Simulation summary

La2Pd2Cu [Immm] was studied in r2SCAN, where its electron occupation of the 3d subshell per copper atom equals 9.7 and its occupied Cu 3d band center relative to the Fermi level equals -2.68 eV. KNiTiS3 [P2_1/m] was studied in r2SCAN, where its VB1–VB2 splitting in the spin channel of the VBM equals 0.13 eV.